DFT results

| compound | system | functional | remark | Cu 2p3/2 binding energy (referenced to the Fermi level, calibrated to one measured line) [eV] | Cu 2p3/2 CLS relative to the substrate component [eV] | initial-state part of BE(Cu 2p3/2) − BE(substrate Cu 2p3/2) [eV] | ΔBE_final(Cu 2p3/2) vs. substrate peak [eV] |
|---|---|---|---|---|---|---|---|
| clean Cu(111) | surface Cu atom (bonded to 9 Cu, and to C of the adsorbate; level with the adsorbate-free surface's top heavy atom; one of 3 alike) beside intact adsorbed CN, surface coverage 1.14 nm⁻² | r2SCAN ΔSCF on r2SCAN+rVV10 geometries | its lab check passed, but had no case like this | 932.79 | -0.01 | -0.04 | 0.03 |